Calculated properties

When Re substituting for W in WTi3C4 (I4/mmm) (1 in 4) is calculated with r²SCAN+SOC, the density of states within about 0.4 eV of the Fermi level is 0.273 states/eV per atom.